Within HSE12s, Cd2Cu3AsO6 in C2/m is found to have a computed energy gap of 1.7 eV. PbNiH6 in R-3m (-1.2% biaxial strain in the (10-10) plane) was studied in TPSSh, where its computed energy gap equals 3.1 eV. SnRbTe2 in I4/mcm (on the lattice of KSnTe2) was studied in hybrid DFT (HSE06), where its computed energy gap equals 0.0 eV. Within hybrid DFT (HSE06), Cd2OTe in I-42d (+1.5% biaxial strain in the (100) plane) is found to have a computed energy gap of 0.4 eV.